First-principles data

According to DFT-LDA, Ag1 Ni2 Zr2 (space group P4/mbm, tetragonal) has a density of states within about 0.4 eV of the Fermi level of 0.761 states/eV per atom.

According to LAK, a Ge1 Hf1 O8 Sn2(010) slab (space group Immm, orthorhombic) (10.0 Å thick) has an electron affinity of 5.54 eV.

According to MACE-MPA-0 (machine-learned potential), Cr2AlB2 (space group Cmmm) has a volume of 9.5 Å³/atom.

According to r2SCAN meta-GGA, zirconium substituting for tantalum (ZrTa) (8-fold site) in Nb1 Ta2 W4 (space group Cm, monoclinic) (substitution level 1/8) has a lattice constant a of 4.591 Å, a lattice constant b of 3.207 Å, a lattice constant c of 16.13 Å, a mean distance from the doped site to its 8 nearest neighbours of 2.816 Å and a change in volume per atom of 0.648 %.

According to PET-OMat-S (machine-learned potential), tin substituting for vanadium (Sn_V) (7-fold site) in S4 V5 (space group I4/m, tetragonal) (substitution level 1/15) has a substitution energy of 4.49 eV.

At the SevenNet-0+D3(BJ) (machine-learned potential) level, a neutral Pt vacancy in Hf2PtS6 (space group P-3m1) (36-atom cell, from the pure elements) shows a formation energy of 2.97 eV.

At the HSEsol level, a monocalcium aluminate(010) slab (space group P2_1/m, monoclinic) (7.5 Å thick) shows an ionization energy of 6.42 eV.

At the HISS level, a Cu4 Ge2 Ti3(10-10) slab (space group P-62m, hexagonal) (10.6 Å thick) (remark: doubtful: it includes the strain energy of another functional's geometry) shows a surface energy of 2.13 J/m2.

At the GGA-PBEsol level, an Ag1 Hf1 Zr1(110) slab (space group P4/mmm, tetragonal) (4.5 Å thick) shows a surface energy of 1.84 J/m2.

According to HSE06+D3(BJ), a sheet of GeSeTe (space group P3m1) (3 layers) has a density of states within about 0.2 eV of the Fermi level of 0.413 states/eV per atom.

At the GGA-PBEsol level, an Ir5 Mo1 V4(110) slab (space group P4/mmm, tetragonal) (7.7 Å thick) shows a work function of 4.90 eV.

According to PET-MAD-S 1.6+D3(BJ) (machine-learned potential), gallium substituting for tin (GaSn) in Cu2 Hg1 S1 Se3 Sn1 (space group Cm, monoclinic) (substitution level 1/4) has a substitution energy of -0.79 eV.